r2SCAN meta-GGA predicts that ordered LaPtAs0.5P0.5 (P-3m1, no. 164) has a calculated band gap Eg of 0.00 eV.

HSE06 hybrid DFT gives AlAcSnBr8 (I-4) a calculated band gap Eg of 3.94 eV.